According to r2SCAN+rVV10, a Pd atom occupying a Ni lattice site (next to 6 Al and 6 Ni) in Al3Ni5 (No. 65) (site fraction 1/20) has an electronic density of states near the Fermi level (within about 0.4 eV) of 0.430 states/eV per atom.
According to DFT (LDA), a (0001) surface slab of Ga2Mg (roughly 10 Å in thickness, outermost Ga sites occupied by Sn) has an E_vac − E_F of 4.7 eV.
According to DFT-HSE06, a Ni atom occupying an Ir lattice site in Al2IrLa (No. 160) (site fraction 1/16) has an electronic density of states near the Fermi level (within about 0.4 eV) of 0.557 states/eV per atom.
At the evGW0@r2SCAN level, a Cs atom occupying a Rb lattice site (site 1 of 2) in RbSe (No. 157) (site fraction 1/18) shows a theoretical width of the largest electronic gap close to E_F of 3.150 eV and a theoretical energy gap between occupied and unoccupied states of 3.150 eV.
At the DFT-PBEsol level, a Hf atom occupying a Zr lattice site (site 3 of 3) in NbZrCN (No. 156) (16.7% Hf doping) shows an electronic density of states near the Fermi level (within about 0.4 eV) of 0.286 states/eV per atom.
According to DFT (LDA), the (110) Ir3Nb2Mg surface (No. 123) (slab thickness = 8.3 Å) (remark: doubtful) has an electronic density of states near the Fermi level (within about 0.2 eV) of 0.699 states/eV per atom.
According to HSE06+D3(BJ), a Hf atom occupying a Ti lattice site in 1T-titanium diselenide (11.1% Hf doping) has an electronic density of states near the Fermi level (within about 0.4 eV) of 0.158 states/eV per atom.
At the WC level, the (11-20) Ga5PAs3Sb surface (No. 160) (slab thickness = 4.0 Å) shows a CBM depth below vacuum of 3.6 eV.
At the DFT-r2SCAN level, Ga substituting for Pt (next to 6 Te) in Pt2Te3 (R-3m) (25% Ga) shows a cell parameter a of 4.004 Å, a lattice constant c of 54.88 Å, a ⟨d_NN⟩ (dopant site, 6-fold coordination) of 2.821 Å and a relative change in volume per atom of 2.392 %.
At the DFT-r2SCAN level, GaPdCoTi (No. 119) shows a cell parameter a of 3.892 Å and a lattice constant c of 7.089 Å.
According to DFT-PBEsol, a La atom occupying a Mo lattice site (site 1 of 2) in delta-molybdenum mononitride (No. 186) (site fraction 1/16) has an energy of substitution of 2.4 eV.
According to GW (G₀W₀@r2SCAN), silicon-I has a theoretical energy gap of 1.1 eV. In experiments on it, the band gap is 1.09 eV (cubic, 300 K).
At the MS1 level, the neutral Ga vacancy (site 2 of 5) in Ga5NPAs3 (No. 8) (30-atom supercell, referenced to the pure elements) (remark: doubtful: it includes the strain energy of another functional's geometry) shows a defect formation enthalpy ΔH_f of 3.5 eV.
At the DFT-HSE06 level, a N atom occupying a C lattice site in AuTi3C (No. 63) (site fraction 1/6) shows an electronic density of states near the Fermi level (within about 0.4 eV) of 0.485 states/eV per atom.
At the DFT (LDA) level, SnGe3Se3Te (No. 160) (remark: doubtful: the gap is so narrow that the bands may be inverted) shows a hole effective mass m_h* harmonically averaged over directions of 0.395 m_0.
At the DFT-HSE06 level, a Br atom occupying a S lattice site in Sc4NS (No. 12) (site fraction 1/6) shows an energy of substitution of 2.8 eV.